{"compound": "Ag3CrO4Cl", "space_group": "P4/nmm", "method": "HSE06 hybrid DFT", "calculated least direct gap [eV]": 2.48}
{"compound": "Pt3TeBr4Cl2", "space_group": "Pm, no. 6", "method": "rev-vdW-DF2", "density [g/cm³]": 6.61, "energy above competing phases [meV/atom]": 83}